formula	system	method	instantaneous E_k of W in the surface-normal direction at 15.86 fs [eV]	instantaneous E_k of W in the surface-normal direction at 33.25 fs [eV]	instantaneous E_k of W in the surface-normal direction at 51.25 fs [eV]	instantaneous E_k of W in the surface-normal direction at 69.25 fs [eV]	instantaneous E_k of W in the surface-normal direction at 93.25 fs [eV]	instantaneous E_k of W in the surface-normal direction at 120.25 fs [eV]
tungsten (110) (clean starting surface, added oxygen coverage 1.2 nm⁻²)	recoil ejection of W from the surface, kick along the outward normal to the W atom, which has 10 W-W and 1 W-O bonds to the surface and lies 1.16 Å below the highest atom, 0.85 nm² cell at 0 K, one trajectory after a recoil of 11.45 eV	r2SCAN molecular dynamics	10.01	8.18	6.70	5.14	3.64	2.40